DFT results

Si, N–vacancy pair (V(Si)–N(Si)), charge 0, spin 1/2, about Cs symmetry, nucleus: Si with 3 Si at 2.36 to 2.48 Å, 3.65 Å from the atom with the most spin, mean of 2 alike | HSE06 (remark: the isotropic part lacks core polarization) | principal ²⁹Si hyperfine value (smallest in size) -36.4 MHz | principal ²⁹Si hyperfine value (middle in size) -38.2 MHz | principal ²⁹Si hyperfine value (largest in size) -44.7 MHz
beta-Si3N4, substitutional Ti impurity at the Si site (Ti(Si)), charge -2, spin 1, about Cs symmetry, nucleus: Si with 4 N at 1.64 to 1.74 Å, 3.17 Å from the atom with the most spin | HSE06 (remark: the isotropic part lacks core polarization) | principal ²⁹Si hyperfine value (smallest in size) -10.4 MHz | principal ²⁹Si hyperfine value (middle in size) -10.9 MHz | principal ²⁹Si hyperfine value (largest in size) -13.0 MHz